Computed values

BiRhS (P213) was studied in DFT (r2SCAN), where its electronic dielectric constant equals 24.72, its lowest zone-center optical phonon frequency equals 82 cm^-1, its highest Γ-point phonon frequency including LO–TO splitting equals 312 cm^-1 and its 1/ε∞ − 1/ε_0 equals 0.0095.

Within DFT (r2SCAN), tetragonal Rb₃TaO₄ (I4̄2m, tetragonal) is found to have an electronic dielectric constant of 2.55, a lowest zone-center optical phonon frequency of -37 cm^-1 and a highest Γ-point phonon frequency including LO–TO splitting of 828 cm^-1.

rhombohedral LiSr₃TaO₆ (R3̄c, rhombohedral) was studied in hybrid DFT (HSE06), where its electronic dielectric constant equals 3.51, its lowest zone-center optical phonon frequency equals 66 cm^-1 and its highest Γ-point phonon frequency including LO–TO splitting equals 761 cm^-1.

Rb2NaInF6 (Fm-3m) was studied in DFT (r2SCAN), where its electronic dielectric constant equals 2.09, its lowest zone-center optical phonon frequency equals 45 cm^-1 and its highest Γ-point phonon frequency including LO–TO splitting equals 514 cm^-1.

Within DFT (r2SCAN), Ag3PS4 (I-42m) is found to have an electronic dielectric constant of 6.60, a lowest zone-center optical phonon frequency of -13 cm^-1 and a highest Γ-point phonon frequency including LO–TO splitting of 519 cm^-1.

Within DFT (r2SCAN), cubic Ba₂ScPaO₆ (Fm3̄m, cubic) is found to have an electronic dielectric constant of 4.31.

KCuO (I4/mmm) was studied in hybrid DFT (HSE06), where its electronic dielectric constant equals 3.18, its lowest zone-center optical phonon frequency equals 63 cm^-1 and its highest Γ-point phonon frequency including LO–TO splitting equals 636 cm^-1.

Sr2GaTaO6 (I4/m) was studied in DFT (r2SCAN), where its electronic dielectric constant equals 4.17, its lowest zone-center optical phonon frequency equals 18 cm^-1 and its highest Γ-point phonon frequency including LO–TO splitting equals 854 cm^-1.

Within DFT (r2SCAN), brannerite-type magnesium metavanadate is found to have an electronic dielectric constant of 4.92.

orthorhombic CsPaB₂O₆ (Pmn2₁, orthorhombic) was studied in DFT (r2SCAN), where its electronic dielectric constant equals 3.00, its lowest zone-center optical phonon frequency equals -36 cm^-1 and its highest Γ-point phonon frequency including LO–TO splitting equals 1479 cm^-1.

Within DFT (r2SCAN), YPaO4 (I41/amd) is found to have an electronic dielectric constant of 5.01, a lowest zone-center optical phonon frequency of 137 cm^-1 and a highest Γ-point phonon frequency including LO–TO splitting of 664 cm^-1.

monoclinic K₂MgZrO₄ (C2/m, monoclinic) was studied in DFT (r2SCAN), where its electronic dielectric constant equals 3.38, its lowest zone-center optical phonon frequency equals 117 cm^-1, its highest Γ-point phonon frequency including LO–TO splitting equals 656 cm^-1, its wavenumber of the lowest infrared-active vibration equals 117 cm^-1 and its static birefringence Δn(0) equals 1.76.